First-principles data

Compound	Space group	Case	Functional	Result
Ti$_{6}$NiAl	Pm$\bar{3}$	-0.5% biaxial strain in the (001) plane	r2SCAN+rVV10	D(E) averaged from about 0.2 eV below to about 0.2 eV above E$_{F}$ 1.250 states/eV per atom; energy relative to the unstrained structure 0.565 meV per atom; direction-averaged in-plane stress σ$_{ip}$ (positive for tension) -1.119 GPa
CrRh$_{3}$	Pm$\bar{3}$m	+3.6% uniaxial strain along [111]	DFT-PBEsol	D(E) averaged from about 0.2 eV below to about 0.2 eV above E$_{F}$ 0.961 states/eV per atom; average band velocity magnitude at E$_{F}$ 4.706 10⁵ m/s; spin polarisation in the vicinity of the Fermi level 37.99 %; largest on-site spin moment 1.772 μB; energy relative to the unstrained structure 25.29 meV per atom; uniaxial stress (+ tensile, − compressive) 16.81 GPa
Sn$_{2}$TiTe$_{2}$Se$_{4}$	C2/m	-3% biaxial strain in the (001) plane	DFT (LDA)	D(E) averaged from about 0.2 eV below to about 0.2 eV above E$_{F}$ 0.588 states/eV per atom
ordered Ge$_{1.5}$Si$_{1.5}$C$_{2}$	R3m	at 4 GPa	MN15-L	D(E) averaged from about 0.2 eV below to about 0.2 eV above E$_{F}$ 0.190 states/eV per atom